Simulation summary

- Sc3As2S (space group Immm), (103) surface: r²SCAN+rVV10 surface energy per unit area 0.86 J m⁻²
- Cs2SnTe4 (space group No. 5): r²SCAN+rVV10 mean atomic volume 47.5 Å3/atom
- KBa2VMo2O9 (space group No. 164): SCAN magnetic moment 0.00 μB per atom
- NiMn3N4 (space group I4/mmm): r²SCAN calculated Eg 0.00 eV